Computed values

We ran LAK on Cd3Sn3SSe5 (P3m1) and found that its hole mass (harmonic mean over directions) is 0.983 m_e.
When Sn2S3Se (Ima2) (-0.5% biaxial strain in the (001) plane) is calculated with PET-OMat-S (machine-learned potential), the volume is 24.9 Å³ per atom.